Computed values

Q: What does HSE03 give for an ultrathin sheet of lead(II) bromide (PbBr₂) in P6₃mc, hexagonal (2 monolayers)?
A: The ionization energy is 7.55 eV.

Task: estimate the HSE06@PBE result for the (0001) surface plane of corundum-type lutetium sulfide (6.0 Å slab).
Answer: ionization energy 5.40 eV